First-principles data

formula	space group	functional	remark	polycrystalline longitudinal sound velocity [km/s]	transverse wave speed cT in a polycrystalline solid [km/s]	θD from the mean sound velocity [K]
Be3ZnTe4	P-43m	r2SCAN	-	4.532	2.665	304.9
cubic TiAuZn₂	Fm3̄m, No. 225	PET-OMAD-S (machine-learned potential)	-	4.300	2.094	285.8
cubic Ba₆ZrO₈	Fm3̄m, No. 225	PBEsol	-	4.912	2.712	330.1
Rb2RuI6	Fm-3m	MACE-MPA-0 (machine-learned potential)	-	1.688	0.917	87.60
rock-salt strontium polonide	-	PBEsol+D3	-	3.201	1.842	181.8
tetragonal ordered Hg₀.₅Mg₀.₂₅Zn₀.₂₅Se	I4̄, No. 82	PBEsol	-	3.471	1.648	185.3
orthorhombic Y₄BSeS₂	Cmmm, No. 65	HSE06	-	5.894	3.570	422.9
monoclinic Fe₂Co₃Ni₂	C2/m, No. 12	PBEsol	-	6.330	3.354	507.6
monoclinic NaAg₂Tl₃S₆	C2/m, No. 12	PBEsol	-	3.564	1.846	224.8
cubic VRuRhZn	F4̄3m, No. 216	MACE-MPA-0 (machine-learned potential)	-	5.688	2.709	379.9
orthorhombic Mn₆FeCo₅	Immm, No. 71	PBEsol	-	6.636	3.600	537.5
rhombohedral CoNi₃	R3̄m, No. 166	r2SCAN	-	6.264	3.399	514.8
PtCuAl	F-43m	EAM (force field)	-	3.802	0.759	103.3
monoclinic ordered Al₀.₆In₀.₄As₀.₄Sb₀.₆	Cm, No. 8	PET-MAD-S 1.6+D3(BJ) (machine-learned potential)	-	4.305	2.342	254.7
BAl4PSb2As2	Pm	MACE-MPA-0 (machine-learned potential)	-	5.336	2.767	324.0
Li8TeS3	Pm-3m	PBEsol	-	5.694	3.502	449.2
Ag2Rh2Pt5	Imm2	PBEsol	-	4.469	2.133	289.7
monoclinic In₅AlAsP₃Sb₂	Pm, No. 6	PET-OMAD-S (machine-learned potential)	-	4.178	2.213	243.0
monoclinic Al₂Ga₃NP₄	C2, No. 5	MACE-MPA-0+D3(BJ) (machine-learned potential)	-	6.559	3.499	445.2
Ga4AlN2AsP2	Pm	SevenNet-l3i5 (machine-learned potential)	-	5.422	2.709	348.6
cubic Rb₂ReBr₆	Fm3̄m, No. 225	PET-OMat-S (machine-learned potential)	not the ground state	1.896	1.017	103.0
spinel zinc aluminum selenide	-	MACE-MPA-0+D3(BJ) (machine-learned potential)	-	5.018	2.599	314.8
orthorhombic Al₇BSb₈	Imm2, No. 44	PET-OMat-S (machine-learned potential)	-	4.262	2.200	235.5
In4AlGa7P6As6	P1	PET-OMAD-S+D3(BJ) (machine-learned potential)	-	4.851	2.615	308.2
monoclinic Al₃BAs₃P	Cm, No. 8	PBEsol	-	6.452	3.686	450.9
Sc6In2O	Fm-3m	MACE-MPA-0 (machine-learned potential)	-	5.385	3.171	382.7
orthorhombic Al₈N₂P₄SbAs	Fmm2, No. 42	PET-OMAD-S (machine-learned potential)	-	6.657	3.476	438.4
TiMn2Pt3	Cmmm	PBEsol	not the ground state	4.575	2.455	336.1
cubic Hf₃Pb	Pm3̄m, No. 221	PET-OMat-S (machine-learned potential)	-	3.033	1.341	159.8
In3Ga3P2As4	Pm	r2SCAN	-	4.817	2.735	311.2
monoclinic Ga₃SiCP₂N	Pm, No. 6	r2SCAN	-	7.462	4.433	592.4
orthorhombic ordered Ta₀.₇₅Nb₀.₂₅Au₂	Immm, No. 71	PBEsol	-	4.150	2.012	262.9